DFT results

DFT (PBEsol) gives Ti2Mo5 (space group Fmmm) a density of states within about 0.4 eV of the Fermi level of 0.892 states/eV per atom.

DFT (PBEsol) gives oxygen replacing nitrogen in hexagonal TaNbN₂ (space group P6̄m2, no. 187) (1 in 24) a density of states within about 0.4 eV of the Fermi level of 0.172 states/eV per atom.

PBE+D3(BJ) predicts that monoclinic Ga₂Al₂N₂AsP (space group P2, no. 3) (remark: doubtful) has a density of states within about 0.4 eV of the Fermi level of 0.082 states/eV per atom.

vdW-DF-cx predicts that trigonal WMo₂ (space group P3̄m1, no. 164) (under +1.2% of biaxial strain in the (0001) plane ({111} on the underlying cubic axes)) has a density of states within about 0.4 eV of the Fermi level of 0.610 states/eV per atom.

DFT (r2SCAN) predicts that Bi substituting for Ti in δ-TiH2 (space group Fm-3m) (1 in 8) (remark: doubtful: the average over energy may be far from the value at the Fermi level itself, and can even change the other way) has a density of states within about 0.4 eV of the Fermi level of 0.462 states/eV per atom.

DFT (r2SCAN) predicts that tetragonal Hf₂SiAs₃ (space group P4̄m2, no. 115) has a density of states within about 0.4 eV of the Fermi level of 0.277 states/eV per atom.

revPBE predicts that C substituting for B (site 3 of 3) in NbW3B4 (space group Amm2) (1 in 12) has a density of states within about 0.4 eV of the Fermi level of 0.381 states/eV per atom.

PW91 gives Co2AlSi2 (space group P-3m1) a density of states within about 0.4 eV of the Fermi level of 0.333 states/eV per atom.